According to r2SCAN+D3(BJ), monoclinic Ga2IBr (C2/m) has a bulk modulus of 15 GPa. At the Stillinger-Weber (force field) level, orthorhombic Zn5S2Te3 (Imm2) shows a bulk modulus of 82 GPa.